compound, system, theory, average Bader charge on added S atoms coordinated to 4 Nb [e], mean S-Nb bond length for added sulfur bonded to 4 Nb [Å]
"S-covered Nb(110) at a coverage of 3.3 S atoms/nm², starting from the clean surface", 0.92 nm² surface cell, r2SCAN+rVV10, -1.08, 2.601